Computed values

orthorhombic MgO5V2 in Cmcm, No. 63
functional: r2SCAN+U shifted to the HSE06 gap
refractive index at 589 nm (along a): 1.86
refractive index at 589 nm (along b): 2.07
refractive index at 589 nm (along c): 1.89

monoclinic ClH2NpO2 in P2_1/m, No. 11
functional: r2SCAN shifted to the HSE06 gap
refractive index at 589 nm (nearly perpendicular to the bc plane): 1.86
refractive index at 589 nm (at 8° from c): 1.90
refractive index at 589 nm (at 6° from b): 1.92

Cs2PdBr4Cl2 in I4/mmm
functional: r2SCAN+rVV10 shifted to the HSE06 gap
refractive index at 589 nm (across c): 2.93
refractive index at 589 nm (along c): 2.28

monoclinic CaGa3LaS7 in P2_1, No. 4
functional: r2SCAN shifted to the HSE06 gap
refractive index at 589 nm (along b): 2.34
refractive index at 589 nm (at 9° from c): 2.35
refractive index at 589 nm (nearly perpendicular to the bc plane): 2.42